{"formula": "amorphous InGaZnO4 of low density (5.24 g/cm³)", "case": "O vacancy holding one H (charge 0; as H on metal; the missing O was bonded to 2 Ga and 1 Zn; nearest metals Zn at 1.6 Å, Ga at 1.9 Å, Ga at 2.7 Å, Zn at 2.8 Å and Zn at 3.6 Å)", "xc": "r2SCAN", "remark": "not checked against measurements; a learned potential made the glass; this form is never the stable one in HSE06", "standard deviation of the full EPR spectrum due to In, Ga and H hyperfine splittings [mT]": 104.2, "square root of the second central moment of the full EPR spectrum due to In, Ga and H hyperfine interactions without the nucleus contributing most [mT]": 6.3, "unpaired-spin participation ratio relative to the cell size (about 170 atoms)": 0.031}
{"formula": "non-crystalline In–Ga–Zn oxide with [In]:[Ga]:[Zn] = 5:1:3", "case": "O vacancy with one H 2.3 Å away (charge 0; as H on metal; the missing O was bonded to 3 In and 1 Zn; the metals nearest to the vacant site are In at 1.9 Å, In at 2.0 Å, In at 2.7 Å, Zn at 2.7 Å and In at 3.4 Å)", "xc": "LAK on r2SCAN geometries", "remark": "not checked against measurements; a learned potential made the glass; the structure isn't a minimum in HSE06; this form is never the stable one in HSE06", "standard deviation of the full EPR spectrum due to In, Ga and H hyperfine splittings [mT]": 196.9, "square root of the second central moment of the full EPR spectrum due to In, Ga and H hyperfine interactions without the nucleus contributing most [mT]": 121.4, "unpaired-spin participation ratio relative to the cell size (about 170 atoms)": 0.057}
{"formula": "amorphous Ga-Zn-O with Ga:Zn = 5:1", "case": "interstitial H (charge 0; as unbonded H; nearest metals Zn at 2.4 Å, Ga at 2.6 Å, Ga at 2.7 Å, Ga at 2.7 Å and Ga at 2.8 Å)", "xc": "r2SCAN", "remark": "not checked against measurements; a learned potential made the glass; this form is never the stable one in HSE06", "standard deviation of the full EPR spectrum due to In, Ga and H hyperfine splittings [mT]": 22.5, "square root of the second central moment of the full EPR spectrum due to In, Ga and H hyperfine interactions without the nucleus contributing most [mT]": 2.8, "unpaired-spin participation ratio relative to the cell size (about 170 atoms)": 0.017}
{"formula": "amorphous Ga-Zn oxide (Ga:Zn = 1:5)", "case": "O vacancy (charge +1; the missing O was bonded to 1 Ga and 3 Zn; nearest metals Ga at 1.7 Å, Zn at 2.0 Å, Zn at 2.6 Å, Zn at 2.8 Å and Ga at 3.2 Å)", "xc": "r2SCAN", "remark": "not checked against measurements; a learned potential made the glass; this form is never the stable one in HSE06", "standard deviation of the full EPR spectrum due to In, Ga and H hyperfine splittings [mT]": 79.5, "square root of the second central moment of the full EPR spectrum due to In, Ga and H hyperfine interactions without the nucleus contributing most [mT]": 1.5, "unpaired-spin participation ratio relative to the cell size (about 150 atoms)": 0.042}